Relaxed structures from a DFT study of interstitial B at the Si core of the basal 30° Shockley partial in SiC (P63mc)

They can include metastable forms and reference structures, such as a clean host or a free molecule. Learned potentials proposed many of the starting structures, and made any amorphous part.

The defect in the dipole's cell (BC448Si448, charge -1), relaxed in r2SCAN:
897
Lattice="19.1785 -20.1684 -0.681 18.2296 20.1684 0.7312 0 0 12.3107" pbc="T T T"
Si 11.868 0.265 0.043
C 19.035 -2.832 0.147
C 24.273 -2.789 0.098
Si 20.798 -2.195 0.114
C 15.39 -0.33 0.08
C 17.274 -17.957 0.201
Si 20.837 -17.332 0.203
C 20.891 -5.35 0.234
Si 19.1 -4.727 0.221
Si 15.486 -2.219 0.187
C 15.554 -15.435 0.289
C 20.889 -15.441 0.255
Si 19.114 -14.809 0.265
C 19.142 -12.913 0.293
C 24.502 -12.926 0.319
Si 15.585 -12.29 0.325
Si 20.926 -12.289 0.294
C 15.593 -10.404 0.324
C 20.932 -10.397 0.304
Si 17.369 -9.773 0.301
Si 22.714 -9.76 0.326
C 17.361 -7.879 0.281
C 22.704 -7.859 0.318
Si 15.582 -7.262 0.295
Si 20.917 -7.241 0.281
C 15.559 -5.376 0.266
Si 13.78 -4.757 0.308
Si 24.464 -4.673 0.268
C 13.738 -2.863 0.272
Si 10.25 -2.319 0.336
C 13.807 -12.905 0.362
C 10.258 -10.393 0.423
C 26.289 -10.403 0.393
Si 12.037 -9.777 0.373
C 12.034 -7.894 0.353
Si 10.254 -7.288 0.415
Si 26.286 -7.191 0.413
C 10.25 -5.415 0.42
C 26.284 -5.262 0.401
Si 28.071 -9.764 0.462
C 28.067 -7.855 0.498
Si 8.481 -4.786 0.496
C 8.488 -2.907 0.537
C 31.699 -5.368 0.623
Si 29.924 -4.705 0.588
Si 8.668 0.248 0.594
C 3.226 -2.845 0.675
C 30.052 -2.836 0.706
Si 5.002 -2.222 0.656
Si 31.802 -2.205 0.736
C 5.077 -0.327 0.754
Si 3.329 0.313 0.785
C 31.897 -0.302 0.862
Si 30.15 0.341 0.925
Si 35.428 0.319 0.853
C 3.428 2.203 0.88
Si 7.051 2.788 0.942
B 27.396 -2.064 0.961
C 8.848 2.115 0.991
C 30.209 2.242 1.032
Si 33.74 2.842 0.969
C 7.091 4.685 1.001
Si 5.304 5.34 0.97
Si 7.112 7.863 1.047
Si 28.474 2.947 1.129
Si 10.698 5.298 1.126
Si 32.017 5.372 1.069
C 10.691 7.211 1.13
C 28.489 4.815 1.156
Si 26.711 5.412 1.226
C 26.709 7.294 1.223
Si 12.474 7.852 1.21
Si 28.488 7.899 1.167
C 12.47 9.749 1.223
Si 24.928 10.397 1.224
C 24.931 12.279 1.222
C 24.991 2.265 1.297
C 12.496 4.683 1.259
C 23.179 4.757 1.308
Si 16.076 5.35 1.325
Si 21.403 5.374 1.332
C 16.053 7.245 1.285
C 21.384 7.266 1.304
Si 17.828 7.876 1.304
Si 23.155 7.895 1.278
C 17.821 9.764 1.295
C 23.151 9.776 1.263
Si 14.254 10.387 1.27
Si 19.599 10.399 1.294
C 14.266 12.283 1.295
C 19.609 12.292 1.304
Si 12.485 12.917 1.267
Si 17.833 12.914 1.316
Si 23.162 12.908 1.27
C 23.179 14.791 1.304
Si 21.415 15.431 1.344
Si 25.067 0.366 1.385
C 14.338 2.189 1.417
C 19.701 2.218 1.412
Si 12.523 2.786 1.352
Si 17.915 2.838 1.416
Si 23.222 2.869 1.351
C 17.863 4.727 1.352
C 17.863 14.803 1.351
Si 16.091 15.437 1.357
C 16.15 17.333 1.422
Si 17.932 17.963 1.432
C 23.332 -0.288 1.494
Si 19.8 0.323 1.517
C 18.012 19.859 1.508
C 18.052 -0.32 1.562
Si 14.448 0.298 1.594
C 19.935 -17.959 1.729
Si 18.169 -17.33 1.748
C 16.386 -2.846 1.725
C 21.71 -2.817 1.681
Si 18.142 -2.209 1.676
Si 23.481 -2.172 1.659
C 12.66 -0.352 1.69
C 18.218 -15.439 1.799
Si 16.447 -14.807 1.827
Si 21.793 -14.814 1.802
C 21.82 -12.916 1.832
Si 18.252 -12.29 1.836
C 18.26 -10.402 1.839
Si 20.039 -9.767 1.838
C 14.694 -7.882 1.843
C 20.029 -7.871 1.821
Si 18.247 -7.252 1.812
C 18.221 -5.364 1.773
C 23.577 -5.329 1.811
Si 16.438 -4.739 1.787
Si 21.778 -4.713 1.767
Si 12.825 -2.235 1.804
C 16.472 -12.913 1.855
Si 12.924 -12.279 1.911
Si 23.607 -12.292 1.855
C 12.928 -10.4 1.904
C 23.61 -10.396 1.872
Si 14.702 -9.774 1.865
Si 25.395 -9.758 1.921
C 25.387 -7.848 1.934
Si 12.913 -7.268 1.88
Si 23.598 -7.226 1.86
C 12.893 -5.381 1.863
Si 11.113 -4.76 1.942
C 11.066 -2.833 1.949
Si 9.366 -9.778 1.971
C 9.364 -7.9 1.959
Si 7.591 -7.278 2.021
C 7.6 -5.402 2.045
Si 27.256 -4.736 1.994
Si 28.993 -7.251 2.057
C 29.029 -5.378 2.09
Si 5.841 -4.751 2.108
Si 7.666 -2.259 2.119
Si 32.602 -4.725 2.188
C 5.879 -2.857 2.168
C 27.507 -2.929 2.186
Si 2.354 -2.209 2.226
C 7.828 -0.367 2.197
C 32.683 -2.83 2.279
Si 29.21 -2.201 2.268
Si 34.459 -2.204 2.297
C 2.426 -0.313 2.302
Si 0.672 0.318 2.328
Si 6.027 0.288 2.282
Si 27.645 0.497 2.32
C 34.538 -0.306 2.385
Si 32.774 0.325 2.421
C 6.127 2.175 2.449
Si 4.345 2.82 2.436
C 29.305 -0.306 2.487
C 32.852 2.219 2.506
C 4.396 4.713 2.493
Si 9.78 2.728 2.621
Si 31.095 2.858 2.569
C 9.791 4.645 2.629
C 31.128 4.75 2.614
Si 8.001 5.31 2.564
C 8.009 7.221 2.591
C 27.622 2.336 2.694
Si 29.369 5.409 2.686
C 29.377 7.291 2.697
Si 9.794 7.85 2.659
C 9.791 9.752 2.69
Si 25.859 2.907 2.803
C 25.831 4.786 2.784
Si 13.394 5.329 2.8
Si 24.058 5.393 2.831
C 13.376 7.229 2.765
C 18.721 7.255 2.848
C 24.045 7.28 2.813
Si 15.155 7.864 2.814
Si 20.495 7.884 2.842
Si 25.82 7.899 2.769
C 15.148 9.755 2.814
C 20.488 9.77 2.83
C 25.817 9.775 2.754
Si 11.58 10.383 2.758
Si 16.929 10.393 2.834
Si 22.264 10.401 2.807
C 11.592 12.277 2.791
C 22.272 12.29 2.812
Si 15.162 12.912 2.844
Si 20.5 12.914 2.843
C 26.057 -0.292 2.943
C 11.605 2.135 2.894
C 22.351 2.231 2.909
Si 15.236 2.824 2.944
Si 20.574 2.848 2.937
C 15.189 4.713 2.865
C 20.526 4.737 2.883
Si 18.745 5.361 2.884
C 16.941 12.288 2.851
C 15.197 14.802 2.882
C 20.524 14.801 2.878
Si 18.757 15.435 2.9
Si 22.443 0.336 3.018
C 17.033 2.207 2.965
C 18.806 17.329 2.961
C 15.398 -0.334 3.123
C 20.692 -0.309 3.073
Si 17.144 0.311 3.076
C 19.04 -2.833 3.229
C 24.471 -2.804 3.219
Si 20.805 -2.197 3.197
C 17.276 -17.956 3.28
Si 20.838 -17.333 3.279
C 20.89 -15.442 3.332
Si 19.114 -14.81 3.342
C 15.56 -5.377 3.34
C 20.891 -5.354 3.313
Si 19.101 -4.728 3.3
Si 24.491 -4.704 3.347
C 13.738 -2.868 3.328
Si 15.486 -2.223 3.251
Si 26.28 -2.163 3.32
Si 11.789 0.254 3.292
C 15.556 -15.434 3.366
C 13.808 -12.904 3.439
C 19.142 -12.914 3.37
C 24.5 -12.924 3.396
Si 15.586 -12.29 3.401
Si 20.926 -12.289 3.371
C 15.593 -10.405 3.398
C 20.932 -10.398 3.381
Si 12.037 -9.777 3.449
Si 17.369 -9.773 3.378
Si 22.714 -9.762 3.404
C 12.034 -7.894 3.43
C 17.36 -7.88 3.356
C 22.704 -7.861 3.395
Si 15.582 -7.263 3.372
Si 20.917 -7.243 3.359
Si 13.781 -4.759 3.38
C 10.258 -10.392 3.501
C 26.289 -10.406 3.471
Si 28.075 -9.774 3.543
Si 10.254 -7.289 3.483
Si 26.287 -7.234 3.496
C 10.248 -5.418 3.49
C 26.286 -5.345 3.479
C 28.075 -7.87 3.575
Si 8.477 -4.792 3.584
C 8.474 -2.918 3.647
Si 10.227 -2.317 3.596
C 31.703 -5.364 3.706
Si 29.933 -4.707 3.671
C 3.227 -2.844 3.747
Si 5.003 -2.221 3.725
C 30.058 -2.819 3.816
Si 31.816 -2.194 3.842
C 5.087 -0.326 3.797
Si 3.333 0.312 3.842
Si 8.593 0.263 3.843
Si 35.432 0.32 3.933
C 31.887 -0.293 3.962
Si 30.122 0.35 4.024
C 3.431 2.202 3.955
Si 7.037 2.803 4.027
Si 33.742 2.844 4.048
Si 5.3 5.344 4.048
C 8.813 2.138 4.088
C 30.214 2.241 4.116
C 7.083 4.695 4.08
Si 32.019 5.372 4.146
Si 7.112 7.861 4.125
C 10.216 -0.508 4.158
Si 28.476 2.912 4.216
C 28.487 4.795 4.235
Si 10.699 5.297 4.2
C 10.691 7.21 4.207
Si 28.489 7.902 4.244
C 12.502 4.687 4.331
Si 26.715 5.41 4.304
C 26.711 7.292 4.301
Si 12.475 7.85 4.291
C 12.471 9.746 4.307
C 23.152 9.776 4.34
Si 14.254 10.386 4.349
Si 24.929 10.398 4.3
C 24.932 12.281 4.298
Si 12.487 12.915 4.345
Si 23.162 12.908 4.346
C 25 2.25 4.363
Si 12.535 2.796 4.423
Si 23.227 2.86 4.423
C 17.862 4.725 4.43
C 23.183 4.751 4.384
Si 16.074 5.348 4.403
Si 21.406 5.372 4.409
C 16.052 7.244 4.364
C 21.385 7.264 4.382
Si 17.828 7.875 4.382
Si 23.156 7.895 4.354
C 17.821 9.763 4.374
Si 19.599 10.398 4.371
C 14.267 12.283 4.374
C 19.61 12.291 4.382
Si 17.834 12.914 4.395
C 17.865 14.802 4.431
C 23.179 14.792 4.377
Si 16.094 15.437 4.438
Si 21.415 15.431 4.419
Si 25.122 0.351 4.457
C 14.354 2.191 4.488
C 19.697 2.217 4.49
Si 17.911 2.836 4.494
C 16.158 17.332 4.509
Si 17.937 17.963 4.514
C 18.032 -0.319 4.641
C 23.363 -0.295 4.553
Si 19.789 0.321 4.593
C 18.014 19.859 4.589
C 21.735 -2.821 4.747
Si 23.517 -2.181 4.728
C 12.843 -0.367 4.746
Si 14.532 0.297 4.654
C 19.938 -17.96 4.807
Si 18.17 -17.33 4.826
C 18.217 -5.365 4.85
Si 21.785 -4.718 4.841
C 16.375 -2.843 4.803
Si 18.134 -2.208 4.751
C 18.218 -15.44 4.877
Si 16.447 -14.807 4.905
Si 21.79 -14.811 4.881
C 16.472 -12.912 4.933
C 21.817 -12.915 4.91
Si 18.252 -12.291 4.914
Si 23.606 -12.294 4.933
C 18.259 -10.402 4.917
Si 14.707 -9.779 4.942
Si 20.038 -9.768 4.916
C 14.705 -7.895 4.92
C 20.027 -7.873 4.899
Si 18.244 -7.253 4.889
Si 23.599 -7.233 4.939
C 12.926 -5.42 4.94
C 23.583 -5.338 4.888
Si 16.433 -4.738 4.864
Si 12.87 -2.262 4.876
Si 12.925 -12.277 4.987
C 12.929 -10.398 4.981
C 23.608 -10.4 4.951
Si 9.367 -9.773 5.049
Si 25.393 -9.766 5.003
C 9.367 -7.892 5.038
C 25.385 -7.863 5.017
Si 12.93 -7.288 4.957
Si 11.153 -4.839 5.015
Si 27.2 -4.665 5.013
C 11.165 -3.01 5.018
C 27.217 -2.741 4.955
Si 7.59 -7.279 5.099
Si 28.972 -7.227 5.133
C 7.593 -5.406 5.125
C 28.987 -5.326 5.162
Si 5.832 -4.757 5.186
C 5.847 -2.87 5.248
Si 7.603 -2.251 5.201
Si 32.602 -4.724 5.27
Si 2.362 -2.209 5.305
Si 29.057 -2.157 5.279
C 7.616 -0.358 5.298
C 32.686 -2.832 5.366
Si 34.462 -2.203 5.381
C 2.445 -0.313 5.379
Si 0.681 0.317 5.406
Si 5.931 0.303 5.373
C 29.18 -0.264 5.535
C 34.543 -0.305 5.462
Si 32.786 0.33 5.496
C 6.103 2.189 5.53
Si 4.335 2.832 5.516
C 32.856 2.222 5.585
Si 31.1 2.862 5.646
C 4.389 4.721 5.571
Si 8.003 5.311 5.641
Si 9.799 2.741 5.689
C 9.797 4.652 5.706
C 31.13 4.752 5.691
C 8.009 7.221 5.669
Si 9.795 7.848 5.739
C 27.594 2.368 5.769
Si 29.373 5.415 5.755
C 13.375 7.226 5.846
C 29.379 7.294 5.771
Si 25.82 7.903 5.844
C 9.791 9.75 5.771
C 25.818 9.779 5.831
Si 11.573 10.391 5.835
C 10.244 -0.516 5.898
Si 25.839 2.922 5.874
C 15.187 4.712 5.946
C 25.823 4.796 5.86
Si 13.392 5.325 5.882
Si 24.053 5.399 5.908
C 18.722 7.255 5.926
C 24.043 7.285 5.89
Si 15.154 7.865 5.893
Si 20.495 7.884 5.919
C 15.147 9.756 5.893
C 20.489 9.77 5.907
Si 16.929 10.393 5.912
Si 22.265 10.402 5.884
C 11.577 12.295 5.868
C 16.94 12.288 5.929
C 22.273 12.292 5.889
Si 15.161 12.913 5.923
Si 20.501 12.915 5.921
C 25.949 -0.285 6.016
C 11.637 2.154 5.954
C 17.028 2.207 6.045
C 22.354 2.23 5.981
Si 15.232 2.823 6.024
Si 20.575 2.847 6.011
C 20.526 4.737 5.959
Si 18.745 5.361 5.96
C 15.196 14.803 5.963
C 20.526 14.802 5.956
Si 18.758 15.436 5.979
C 18.811 17.331 6.042
C 20.696 -0.31 6.139
Si 22.451 0.333 6.078
Si 27.596 0.547 6.135
C 15.387 -0.33 6.233
Si 11.867 0.265 6.199
Si 17.136 0.312 6.171
C 19.042 -2.834 6.297
C 24.429 -2.8 6.318
Si 15.483 -2.219 6.339
Si 20.809 -2.199 6.263
C 17.276 -17.956 6.358
Si 20.837 -17.332 6.359
C 15.555 -15.433 6.445
C 20.889 -15.442 6.41
Si 19.114 -14.809 6.42
C 19.141 -12.914 6.448
Si 20.925 -12.29 6.45
C 17.36 -7.88 6.435
Si 15.581 -7.262 6.45
Si 20.916 -7.244 6.435
C 15.558 -5.377 6.42
C 20.891 -5.354 6.386
Si 19.101 -4.729 6.374
Si 24.475 -4.697 6.429
C 13.735 -2.864 6.426
Si 26.215 -2.136 6.367
C 13.807 -12.902 6.517
C 24.502 -12.927 6.474
Si 15.585 -12.289 6.48
C 15.593 -10.404 6.479
C 20.931 -10.399 6.459
Si 12.038 -9.776 6.528
Si 17.369 -9.773 6.456
Si 22.713 -9.763 6.482
C 12.034 -7.893 6.508
C 22.702 -7.863 6.473
C 26.279 -5.306 6.535
Si 13.779 -4.757 6.462
Si 10.249 -2.319 6.491
C 10.259 -10.391 6.578
C 26.29 -10.408 6.55
Si 28.073 -9.767 6.619
Si 10.254 -7.287 6.57
Si 26.285 -7.214 6.564
C 10.25 -5.415 6.575
C 28.069 -7.857 6.652
Si 8.48 -4.786 6.651
Si 29.901 -4.692 6.739
C 8.487 -2.907 6.692
Si 8.668 0.248 6.749
C 31.681 -5.35 6.78
C 3.228 -2.845 6.831
C 29.95 -2.798 6.83
Si 5.003 -2.222 6.812
Si 31.765 -2.194 6.892
C 5.078 -0.327 6.91
Si 3.329 0.313 6.941
C 31.889 -0.296 7.016
Si 35.43 0.321 7.012
C 3.428 2.203 7.036
Si 30.145 0.34 7.086
C 8.848 2.115 7.147
Si 7.051 2.788 7.098
Si 33.742 2.844 7.127
Si 5.304 5.339 7.125
C 30.205 2.244 7.185
C 7.091 4.685 7.157
Si 32.019 5.375 7.224
Si 7.113 7.86 7.203
Si 28.48 2.968 7.291
C 28.491 4.827 7.31
Si 10.698 5.298 7.282
C 10.691 7.211 7.287
Si 28.49 7.902 7.321
C 24.989 2.261 7.44
C 12.496 4.683 7.415
Si 26.713 5.424 7.378
C 16.052 7.246 7.441
C 26.71 7.301 7.376
Si 12.473 7.854 7.368
Si 23.154 7.898 7.432
C 12.467 9.753 7.383
C 23.151 9.777 7.417
Si 14.251 10.391 7.426
Si 19.599 10.4 7.448
Si 24.929 10.398 7.379
C 24.932 12.28 7.377
Si 12.476 12.926 7.423
Si 23.162 12.908 7.426
Si 25.061 0.359 7.547
Si 12.522 2.786 7.508
Si 23.216 2.868 7.501
C 17.861 4.727 7.506
C 23.179 4.757 7.461
Si 16.075 5.35 7.48
Si 21.402 5.375 7.487
C 21.383 7.267 7.459
Si 17.828 7.877 7.459
C 17.821 9.765 7.452
C 14.258 12.29 7.451
C 19.609 12.292 7.459
Si 17.833 12.915 7.473
C 17.862 14.804 7.509
C 23.179 14.791 7.459
Si 16.09 15.439 7.517
Si 21.416 15.431 7.5
C 23.324 -0.291 7.643
C 14.338 2.189 7.572
C 19.696 2.218 7.563
Si 17.911 2.838 7.569
C 16.152 17.333 7.591
Si 17.934 17.963 7.594
C 18.044 -0.321 7.711
Si 14.448 0.298 7.748
Si 19.79 0.322 7.662
C 18.013 19.86 7.665
C 21.707 -2.821 7.824
Si 18.134 -2.21 7.822
Si 23.478 -2.178 7.808
C 12.659 -0.352 7.845
C 19.936 -17.958 7.885
Si 18.169 -17.329 7.904
C 18.219 -5.366 7.925
Si 16.437 -4.74 7.94
Si 21.775 -4.717 7.918
C 16.381 -2.847 7.875
C 18.218 -15.439 7.955
Si 16.447 -14.806 7.983
Si 21.793 -14.815 7.958
C 16.472 -12.913 8.011
C 21.819 -12.916 7.987
Si 18.252 -12.291 7.991
Si 23.607 -12.293 8.01
C 18.259 -10.402 7.995
C 23.609 -10.397 8.028
Si 14.702 -9.773 8.02
Si 20.038 -9.768 7.993
C 14.694 -7.882 7.999
C 20.027 -7.873 7.976
Si 12.913 -7.268 8.035
Si 18.246 -7.254 7.966
Si 23.595 -7.23 8.016
C 12.893 -5.381 8.018
C 23.572 -5.336 7.966
C 27.197 -2.715 7.97
Si 12.825 -2.235 7.958
Si 12.924 -12.278 8.066
C 12.928 -10.399 8.059
Si 9.366 -9.777 8.126
Si 25.394 -9.759 8.078
C 9.364 -7.9 8.115
C 25.384 -7.852 8.087
Si 11.113 -4.76 8.097
Si 27.187 -4.648 8.081
C 11.065 -2.833 8.104
Si 7.592 -7.278 8.176
Si 28.966 -7.213 8.212
C 7.601 -5.402 8.201
C 28.974 -5.311 8.241
Si 5.842 -4.751 8.264
Si 32.581 -4.716 8.348
C 5.88 -2.857 8.324
Si 7.667 -2.259 8.274
C 32.633 -2.822 8.433
Si 2.356 -2.208 8.382
Si 29.051 -2.158 8.382
C 7.828 -0.367 8.353
Si 6.028 0.287 8.437
Si 34.433 -2.202 8.453
C 2.427 -0.313 8.458
C 34.531 -0.305 8.539
Si 0.673 0.319 8.484
Si 27.625 0.551 8.495
C 29.269 -0.282 8.63
Si 32.768 0.326 8.58
C 6.127 2.175 8.605
Si 4.346 2.821 8.592
C 4.396 4.713 8.649
C 32.849 2.22 8.66
Si 31.093 2.864 8.724
Si 8.001 5.311 8.72
C 8.009 7.222 8.748
C 27.61 2.374 8.85
Si 9.78 2.728 8.777
C 9.791 4.646 8.785
C 31.128 4.755 8.767
Si 29.37 5.414 8.845
Si 9.794 7.852 8.816
C 9.788 9.756 8.848
Si 25.845 2.941 8.943
C 25.828 4.809 8.93
C 13.376 7.231 8.921
C 29.377 7.295 8.853
Si 25.819 7.903 8.924
C 25.817 9.778 8.909
Si 11.57 10.397 8.913
C 11.571 12.303 8.946
C 15.189 4.713 9.02
C 20.52 4.741 9.037
Si 13.394 5.33 8.956
Si 18.741 5.363 9.038
Si 24.052 5.404 8.984
C 18.72 7.257 9.003
C 24.042 7.288 8.967
Si 15.154 7.867 8.97
Si 20.493 7.887 8.997
C 15.146 9.759 8.97
C 20.488 9.772 8.984
Si 16.927 10.396 8.989
Si 22.264 10.403 8.963
C 16.936 12.292 9.006
C 22.272 12.291 8.967
Si 15.155 12.918 9.001
Si 20.5 12.915 8.999
C 15.183 14.809 9.039
C 20.524 14.801 9.033
C 26.017 -0.232 9.093
C 11.606 2.135 9.05
C 17.033 2.207 9.12
C 22.338 2.24 9.055
Si 15.236 2.824 9.099
Si 20.565 2.853 9.087
Si 18.757 15.436 9.056
C 18.809 17.329 9.119
C 20.668 -0.308 9.215
Si 17.142 0.311 9.23
Si 22.41 0.344 9.156
Si 20.776 -2.197 9.333
C 15.397 -0.335 9.278
C 17.274 -17.956 9.434
Si 20.838 -17.333 9.435
C 19.021 -2.835 9.372
C 24.403 -2.782 9.376
Si 15.485 -2.223 9.405
Si 26.197 -2.109 9.393
Si 11.79 0.254 9.447
C 15.555 -15.434 9.522
C 20.89 -15.442 9.488
Si 19.114 -14.809 9.498
C 19.142 -12.913 9.526
Si 20.926 -12.289 9.527
C 20.932 -10.398 9.536
Si 17.369 -9.773 9.533
C 17.361 -7.88 9.512
Si 15.582 -7.262 9.527
Si 20.916 -7.244 9.513
C 15.56 -5.377 9.495
C 20.886 -5.355 9.464
Si 13.781 -4.759 9.535
Si 19.096 -4.729 9.452
Si 24.468 -4.686 9.501
C 13.738 -2.868 9.483
C 13.807 -12.904 9.595
C 24.5 -12.922 9.552
Si 15.585 -12.29 9.556
C 15.593 -10.404 9.554
C 26.288 -10.4 9.628
Si 12.037 -9.777 9.604
Si 22.714 -9.762 9.559
C 12.034 -7.894 9.586
C 22.702 -7.863 9.551
Si 10.254 -7.289 9.638
Si 26.282 -7.205 9.636
C 10.249 -5.417 9.645
C 26.269 -5.304 9.603
C 10.258 -10.391 9.657
Si 28.072 -9.761 9.697
C 28.066 -7.85 9.729
Si 8.478 -4.792 9.74
Si 29.884 -4.665 9.831
C 8.475 -2.918 9.803
Si 10.228 -2.317 9.752
C 31.67 -5.345 9.861
C 3.228 -2.844 9.902
Si 5.004 -2.221 9.881
C 29.898 -2.785 9.958
Si 31.718 -2.189 9.986
C 5.087 -0.326 9.953
Si 3.333 0.312 9.998
Si 8.594 0.263 9.998
C 31.87 -0.291 10.108
Si 35.428 0.32 10.087
C 3.431 2.203 10.111
Si 30.113 0.36 10.174
C 8.813 2.139 10.243
Si 7.037 2.804 10.183
Si 33.74 2.843 10.203
C 7.083 4.696 10.236
Si 5.301 5.345 10.204
C 10.217 -0.507 10.314
C 30.208 2.253 10.26
Si 32.018 5.373 10.302
Si 7.112 7.864 10.281
Si 28.468 2.916 10.384
C 28.484 4.8 10.392
Si 10.699 5.299 10.356
C 10.691 7.212 10.363
Si 12.473 7.855 10.445
Si 28.488 7.903 10.4
Si 25.036 0.462 10.543
C 24.967 2.327 10.486
C 12.502 4.688 10.486
C 23.169 4.774 10.537
Si 26.712 5.414 10.461
C 16.052 7.245 10.518
C 21.38 7.272 10.537
C 26.71 7.296 10.456
Si 17.827 7.877 10.537
Si 23.154 7.898 10.51
C 12.466 9.755 10.46
C 17.82 9.765 10.528
C 23.151 9.778 10.495
Si 14.249 10.393 10.504
Si 19.599 10.4 10.526
Si 24.929 10.399 10.456
C 14.255 12.293 10.529
C 19.608 12.292 10.537
C 24.932 12.281 10.454
Si 12.47 12.933 10.502
Si 17.832 12.916 10.55
Si 23.162 12.908 10.501
C 23.179 14.792 10.532
C 14.355 2.191 10.644
C 19.697 2.219 10.645
Si 12.536 2.796 10.579
Si 17.911 2.837 10.65
Si 23.203 2.893 10.569
C 17.861 4.726 10.585
Si 16.074 5.349 10.559
Si 21.397 5.383 10.563
C 17.861 14.804 10.585
Si 16.088 15.439 10.591
Si 21.416 15.431 10.575
C 23.31 -0.272 10.682
Si 19.785 0.322 10.748
C 16.148 17.333 10.655
Si 17.931 17.964 10.666
C 18.011 19.86 10.743
Si 23.412 -2.165 10.842
C 18.03 -0.319 10.796
Si 14.534 0.297 10.811
C 21.666 -2.819 10.882
Si 18.131 -2.208 10.906
C 12.845 -0.367 10.902
C 19.938 -17.96 10.962
Si 18.169 -17.331 10.981
C 18.218 -15.439 11.032
Si 21.79 -14.81 11.036
Si 18.244 -7.252 11.045
C 18.217 -5.363 11.006
C 23.574 -5.333 11.041
Si 16.432 -4.738 11.02
Si 21.771 -4.713 10.993
C 16.373 -2.843 10.958
C 27.097 -2.737 10.958
Si 12.871 -2.262 11.033
Si 16.446 -14.807 11.061
C 16.471 -12.912 11.088
C 21.818 -12.912 11.065
Si 12.924 -12.278 11.144
Si 18.252 -12.29 11.069
Si 23.607 -12.291 11.089
C 12.929 -10.398 11.137
C 18.259 -10.402 11.072
C 23.611 -10.394 11.107
Si 14.707 -9.779 11.098
Si 20.038 -9.767 11.072
C 14.705 -7.895 11.076
C 20.027 -7.871 11.055
Si 12.93 -7.288 11.113
Si 23.596 -7.224 11.093
C 12.927 -5.42 11.096
Si 9.367 -9.773 11.205
Si 25.395 -9.752 11.158
C 9.367 -7.892 11.193
C 25.388 -7.838 11.169
Si 11.154 -4.839 11.171
Si 27.16 -4.627 11.153
C 11.166 -3.01 11.174
Si 7.59 -7.279 11.255
Si 28.961 -7.207 11.291
C 7.593 -5.406 11.281
C 28.961 -5.304 11.325
Si 5.832 -4.757 11.342
Si 32.592 -4.723 11.419
C 5.847 -2.87 11.403
Si 7.604 -2.251 11.356
C 32.661 -2.83 11.49
Si 2.361 -2.209 11.458
Si 34.445 -2.202 11.519
C 7.616 -0.358 11.453
C 2.444 -0.313 11.534
Si 5.931 0.304 11.529
Si 28.915 -2.075 11.632
C 34.538 -0.306 11.613
Si 0.68 0.317 11.56
Si 32.778 0.326 11.646
C 29.2 -0.214 11.676
C 6.103 2.189 11.685
C 32.852 2.22 11.737
Si 4.335 2.833 11.672
C 4.389 4.721 11.726
Si 9.799 2.741 11.844
Si 31.095 2.859 11.798
C 31.128 4.751 11.846
Si 8.003 5.312 11.797
C 8.009 7.223 11.825
C 27.585 2.345 11.925
C 9.797 4.653 11.861
Si 29.369 5.412 11.913
C 29.377 7.293 11.928
Si 9.794 7.852 11.893
C 9.788 9.756 11.924
C 25.83 -0.118 12.048
Si 25.837 2.919 12.025
C 25.82 4.797 12.016
Si 13.392 5.326 12.036
C 13.375 7.227 11.998
C 24.042 7.286 12.046
Si 15.154 7.865 12.046
Si 25.819 7.902 12.002
C 15.147 9.756 12.045
C 25.818 9.779 11.987
Si 11.569 10.397 11.99
Si 22.265 10.403 12.041
C 11.569 12.304 12.025
C 22.273 12.292 12.045
C 10.244 -0.516 12.054
C 11.637 2.154 12.109
C 22.355 2.241 12.138
C 15.188 4.712 12.101
C 20.524 4.74 12.115
Si 18.744 5.362 12.116
Si 24.051 5.401 12.063
C 18.721 7.256 12.081
Si 20.493 7.887 12.075
C 20.488 9.772 12.063
Si 16.928 10.394 12.066
C 16.939 12.289 12.083
Si 15.159 12.915 12.077
Si 20.5 12.915 12.076
C 15.191 14.805 12.113
C 20.525 14.802 12.11
Si 18.757 15.436 12.132
Si 25.9 -1.947 12.196
Si 22.443 0.344 12.234
C 17.031 2.207 12.203
Si 15.233 2.823 12.18
Si 20.574 2.851 12.168
C 18.809 17.331 12.193
C 20.693 -0.306 12.299
Si 17.14 0.312 12.33
Si 27.572 0.483 12.295
